Simulation summary

diffusion of the interstitial N along the Σ5 (310)[001] symmetric tilt grain boundary in θ-CuAl2 was studied in r²SCAN (remark: not checked against measurements), where its E_seg relative to the same defect in bulk CuAl2 (negative = bound) equals -0.16 eV.